Simulation summary

Within r2SCAN+rVV10, the reaction O-SiH3* + tBuOH → O-SiH2(OtBu)* + H2 (co-reactant's ligand exchange; following O-H* + SiH3(NiPr2) → O-SiH3* + HNiPr2; the grafted Si is bonded to one O of the surface) on α-cristobalite SiO2(101) with 4.9 single silanols per nm² (1.63 nm² cell) is found to have an E_HOMO (slab, vs. vacuum, before reaction) of -8.12 eV, an E_LUMO of the slab vs. vacuum (before the step) of -1.52 eV and an outward dipole moment of the cell at the transition state relative to the unreacted surface of 0.45 e Å.